- Ga dangling bond with two Sb and one O back-bond near the Al$_{2}$O$_{3}$/Ga-terminated GaSb(001) interface, 0.0 Å into the GaSb from interface 1, the upper cation-terminated (001) face of GaSb against Al2O3, Fermi level at the VBM of GaSb, against H2 molecules: r²SCAN (remark: one site in one model; not checked against measurements) formation energy of the charge state +1 defect from the hydrogen-passivated site 0.47 eV, formation energy of the charge state 0 defect from the hydrogen-passivated site 0.60 eV, formation energy of the charge state -1 defect from the hydrogen-passivated site 0.73 eV